First-principles data

low-density a-InGaZnO₄ (ρ = 5.24 g/cm³), Zn atom (bonded to 5 O at 1.99 to 2.19 Å) (the higher in coupling of 2 such), defect-free, melt-quenched sample 5
functional: DFT (r2SCAN)
remark: such values missed their lab check; a learned potential made the glass
⁶⁷Zn quadrupolar coupling constant C_Q: 19.5 MHz
electric field gradient asymmetry parameter: 0.73